Mo3SSe5 [Cm, monoclinic]; MACE-MPA-0+D3(BJ) (machine-learned potential); frequency of the lowest Γ-point optical mode (negative values denote imaginary frequencies): 92.56 1/cm
Al5N3PAs [Imm2], +1% biaxial strain in the (010) plane, other dimensions held; DFT-r2SCAN; average nearest-neighbor distance: 2.077 Å; smallest first-neighbour distance of arsenic: 2.356 Å; distance from arsenic to the furthest atom in its first coordination sphere: 2.364 Å